compound & symmetry & system & functional & remark & highest-frequency Γ mode without LO–TO splitting [cm^-1] \\
\hline
Ru2RhNiAl4 & Pmm2 & - & HSE & without LO-TO splitting & 412 \\
Nb$_4$Mo & #87 & +1% biaxial strain in the (001) plane & GGA-PBEsol & without LO-TO splitting & 224 \\
In$_4$GaP$_2$Sb$_3$ & #160 & +0.8% biaxial strain in the (0001) plane & PET-OMat-S (machine-learned potential) & without LO-TO splitting & 290 \\
Pt$_3$Pd & #139 & -1.5% biaxial strain in the (001) plane & EAM (force field) & without LO-TO splitting & 185 \\